formula & symmetry & method & result & experiment \\
\hline
ordered Si0.5Ge0.125Sn0.375 & R3m, rhombohedral & GGA-PBEsol & a-axis lattice constant 4.163 Å; cell parameter along the c axis 40.83 Å & - \\
InGaAl2O6 & Cm, monoclinic & GGA-PBE & a-axis lattice constant 12.51 Å; unit cell dimension b 3.102 Å; cell parameter along the c axis 5.902 Å; β angle of the conventional unit cell 102.8 deg & - \\
Hf2VC3 & C2/m, monoclinic & GGA-PBE & a-axis lattice constant 13.88 Å; unit cell dimension b 3.191 Å; cell parameter along the c axis 6.377 Å; density ρ 10.72 g/cm³; average nearest-neighbour interatomic distance 2.197 Å; β angle of the conventional unit cell 103.3 deg & - \\
2H-SiC & P63mc, hexagonal & r²SCAN & a-axis lattice constant 3.074 Å; cell parameter along the c axis 5.047 Å; density ρ 3.223 g/cm³; average nearest-neighbour interatomic distance 1.882 Å; smallest separation between two non-hydrogen atoms 1.882 Å & a = 3.08, c = 5.05 Å (2H (wurtzite)), density 3.2 g/cm³ (2H wurtzite, single crystal, X-ray density, X-ray diffraction) \\